Simulation summary

At the PBE0-1/3 level, tetragonal CdMgSi2As4 (space group #82) (+2.4% uniaxial strain along [110]) shows a theoretical direct gap E_g,dir of 2.804 eV.